Within r2SCAN+D3(BJ), a nanosheet of tetragonal H4NBr (1 monolayer) is found to have a hole mass (harmonic mean over directions) of 6.274 m_e.
orthorhombic Pb2SnTeO4Br2 (space group Amm2, No. 38) was studied in r2SCAN, where its hole mass (harmonic mean over directions) equals 1.204 m_e.
Within PBEsol, a nanosheet of monoclinic Pd2GeO6 (space group C2/m, No. 12) (3-layer) is found to have a hole mass (harmonic mean over directions) of 2.164 m_e.
monoclinic Au2AgK3As2 (space group C2/m, No. 12) was studied in PBEsol+D3, where its hole mass (harmonic mean over directions) equals 0.269 m_e and its energy of mixing from K3Au3As2 and K3Ag3As2 in the R-3m structure equals -6.319 meV/atom.